First-principles data

r²SCAN run on rutile tungsten dioxide (P42/mnm, No. 136) finished: density = 10.86 g/cm³, energy above competing phases = 87 meV/atom, cohesive energy = 6.55 eV/atom, states at Fermi level = 0.26 per eV per atom [lab value: WO2 (P21/c): cohesive energy 6.71 eV per atom (heats of formation); WO2 (δ, P21/c): density 10.82 g/cm³ (theoretical (X-ray) density)]
rev-vdW-DF2 run on CaGeBi (Cmcm, No. 63) finished: formation energy = -0.5 eV per atom
HSE06 run on Ge4Te3Se (P2/c, No. 13) finished: calculated least direct gap = 0.67 eV, calculated band gap with spin-orbit coupling = 0.55 eV
r²SCAN+U run on La2Gd2Cu2TiO10 (P21/c, No. 14) finished: formation energy = -3.1 eV per atom